- SrAl2B2O7 (space group R32): r²SCAN enthalpy of formation -3.07 eV atom⁻¹